Simulation summary

* Zr2NiAs2 [P63/mmc]: HSE06 with spin–orbit coupling conductivity-to-relaxation-time ratio (undoped, a direction, 300 K) 130 ×10¹⁸ per Ω m s, conductivity-to-relaxation-time ratio (undoped, a direction, 600 K) 130 ×10¹⁸ per Ω m s, conductivity-to-relaxation-time ratio (undoped, a direction, 900 K) 130 ×10¹⁸ per Ω m s, c-axis electrical conductivity per relaxation time σ/τ of the undoped material at 300 K 130 ×10¹⁸ per Ω m s, c-axis electrical conductivity per relaxation time σ/τ of the undoped material at 600 K 130 ×10¹⁸ per Ω m s, c-axis electrical conductivity per relaxation time σ/τ of the undoped material at 900 K 140 ×10¹⁸ per Ω m s
* Ag₃AsS₄ [P-43n]: HSE06 with spin–orbit coupling intrinsic conductivity per unit relaxation time (σ/τ) at T = 900 K 0.0020 ×10¹⁸ per Ω m s
* RuBi4I2 [I4/m]: r²SCAN with spin–orbit coupling (remark: The undoped crystal's own electrons and holes change the coefficient by 10 μV/K or more up to 10¹⁹ per cm³ at 600 K and up to 10²⁰ at 900 K, and the second set's often at heavier doping and lower temperature too. Those values, of which some even have their sign reversed, hang on the gap, and on giving electrons and holes the same relaxation time. r2SCAN usually makes a gap too narrow. HSE06 gives these bands a gap of 0.83 eV) conductivity-to-relaxation-time ratio (undoped, a direction, 600 K) 0.033 ×10¹⁸ per Ω m s, conductivity-to-relaxation-time ratio (undoped, a direction, 900 K) 0.38 ×10¹⁸ per Ω m s, c-axis electrical conductivity per relaxation time σ/τ of the undoped material at 600 K 0.039 ×10¹⁸ per Ω m s, c-axis electrical conductivity per relaxation time σ/τ of the undoped material at 900 K 0.42 ×10¹⁸ per Ω m s
* PdAu₂F₆ [P-1]: HSE06 with spin–orbit coupling relaxation-time-normalized electrical conductivity of the undoped crystal along its most conductive axis at 900 K 0.00025 ×10¹⁸ per Ω m s, relaxation-time-normalized conductivity at 900 K (undoped, second-highest principal value) 8.5e-05 ×10¹⁸ per Ω m s, smallest principal value of intrinsic σ/τ at 900 K 2.4e-05 ×10¹⁸ per Ω m s
* Sr₂SnTe₂S₂ [P2₁/m]: r²SCAN with spin–orbit coupling (remark: The undoped crystal's own electrons and holes change the coefficient by 10 μV/K or more up to 10¹⁸ per cm³ at 600 K and up to 10¹⁹ at 900 K, and the second set's often at heavier doping and lower temperature too. Those values, of which some even have their sign reversed, hang on the gap, and on giving electrons and holes the same relaxation time. r2SCAN usually makes a gap too narrow. HSE06 gives these bands a gap of 0.87 eV) smallest principal value of intrinsic σ/τ at 300 K 1.9e-05 ×10¹⁸ per Ω m s, smallest principal value of intrinsic σ/τ at 600 K 0.0083 ×10¹⁸ per Ω m s, smallest principal value of intrinsic σ/τ at 900 K 0.078 ×10¹⁸ per Ω m s
* BaAgBiSe₃ [P2₁/m]: HSE06 with spin–orbit coupling relaxation-time-normalized electrical conductivity of the undoped crystal along its most conductive axis at 600 K 0.0014 ×10¹⁸ per Ω m s, relaxation-time-normalized electrical conductivity of the undoped crystal along its most conductive axis at 900 K 0.054 ×10¹⁸ per Ω m s, relaxation-time-normalized conductivity at 600 K (undoped, second-highest principal value) 0.00039 ×10¹⁸ per Ω m s, relaxation-time-normalized conductivity at 900 K (undoped, second-highest principal value) 0.014 ×10¹⁸ per Ω m s, smallest principal value of intrinsic σ/τ at 600 K 2.2e-05 ×10¹⁸ per Ω m s, smallest principal value of intrinsic σ/τ at 900 K 0.00094 ×10¹⁸ per Ω m s
* Sr₃In₂O₆ [I4/mmm]: r²SCAN with spin–orbit coupling intrinsic conductivity per unit relaxation time (σ/τ) at T = 900 K 0.00084 ×10¹⁸ per Ω m s
* TeSeO [P2₁/m]: r²SCAN with spin–orbit coupling intrinsic conductivity per unit relaxation time (σ/τ) at T = 900 K 0.0017 ×10¹⁸ per Ω m s